Computed values

DFT-PBE predicts that a (10-10) film of Sc₂AlN₃ (about 8 Å thick ({211} on the underlying cubic axes), with Y for the outermost Sc) has a calculated bandgap energy of 0.43 eV.
DFT-PBE gives a (001)-oriented surface of orthorhombic HfPdSi in Pnma (7.6 Å film) an average nearest-neighbor distance of 2.578 Å, a slab thickness d between the centres of the outermost atoms of 6.159 Å and a minimum interatomic distance of 2.482 Å.